{"compound": "arsenopyrite-type iridium dinitride", "system": "ε_[010] = +1%, uniaxial", "method": "r²SCAN", "mean electron mass [electron masses]": 1.50}
{"compound": "tetraphosphorus nonasulfide", "space_group": "P2_1/c, No. 14", "system": "ε_[100] = -2%, uniaxial", "method": "r2SCAN+D4", "remark": "doubtful", "hole mass (harmonic mean over directions) [m_e]": 2.364}
{"compound": "digallium trisulfide", "space_group": "Cm, No. 8", "system": "ε_[001] = -0.8%, uniaxial", "method": "LMBJ", "computed smallest direct gap [eV]": 2.643, "experimental value": "unstrained Ga2S3 (Cc): band gap 2.8 eV"}
{"compound": "Sn3S2Se2Te2", "space_group": "P3m1, No. 156", "method": "HSE06+D3(BJ)", "remark": "doubtful: it includes the strain energy of another functional's geometry", "energy of formation [eV per atom]": -0.3}
{"compound": "Al2Au3Sr", "space_group": "P6/mmm, No. 191", "method": "r²SCAN", "bulk modulus [GPa]": 91}
{"compound": "Ni9MoAs2", "space_group": "P4/mmm, No. 123", "system": "in the MoNi9Sb2 lattice", "method": "GGA-PBEsol", "net moment [μB per atom]": 0.1}
{"compound": "As8S9", "space_group": "R-3m, No. 166", "method": "PET-MAD-S 1.6 (machine-learned potential)", "remark": "doubtful: it includes the strain energy of another functional's geometry", "energy of formation [eV per atom]": -0.1}
{"compound": "Ti3Si5Ge", "space_group": "C2, No. 5", "system": "ε_[100] = -1.5%, uniaxial", "method": "GGA-PBEsol", "density of states within about 0.2 eV of the Fermi level [states/eV per atom]": 0.418, "energy relative to the unstrained cell [meV/atom]": 3.153, "uniaxial stress, positive in tension [GPa]": -4.882}